Q: What does r2SCAN+SOC give for Bi2 Cu2 In3 (space group C2/m) (remark: doubtful: it includes the strain energy of another functional's geometry)?
A: The formation energy from the elements is 0.1 eV per atom.

Q: What does MS0 give for CaZrPI (space group R3m)?
A: The formation energy from the elements is -1.1 eV per atom.

Task: estimate the mBEEF result for Mn2FePtPd2 (space group P4mm) (remark: not the ground state; doubtful: it includes the strain energy of another functional's geometry).
Answer: formation energy from the elements -0.4 eV per atom

Task: estimate the rev-vdW-DF2 result for niobium oxydibromide (space group C2/m).
Answer: formation energy from the elements -1.8 eV per atom

Task: estimate the PET-OMat-S (machine-learned potential) result for Au8 Ni1 (space group I4/mmm).
Answer: formation energy from the elements 0.0 eV per atom

Q: What does PET-MAD-S 1.6 (machine-learned potential) give for In2Sb2Se3Te3 (space group Imm2)?
A: The formation energy from the elements is -0.1 eV per atom.

Q: What does r2SCAN give for B1 In3 P4 (space group Amm2)?
A: The formation energy from the elements is -0.1 eV per atom.

Task: estimate the SevenNet-0 (machine-learned potential) result for Al2 Ir1 Mn2 Pt1 Zn2 (space group P-4m2) (remark: doubtful: it relaxed to a cell whose proportions differ from the given one's by over 8%).
Answer: formation energy from the elements -0.4 eV per atom

Task: estimate the rev-vdW-DF2 result for Mo2 O8 W1 (space group P-3m1).
Answer: formation energy from the elements -2.1 eV per atom

Q: What does r2SCAN give for Ag3 Pd1 (space group P6_3/mmc)?
A: The formation energy from the elements is -0.1 eV per atom.

Q: What does r2SCAN+SOC give for Ga1 Ge3 Ir4 La2 (space group P-4m2)?
A: The formation energy from the elements is -0.9 eV per atom.

Task: estimate the r2SCAN+rVV10 result for Ni2AuAl4 (space group R-3m).
Answer: formation energy from the elements -0.4 eV per atom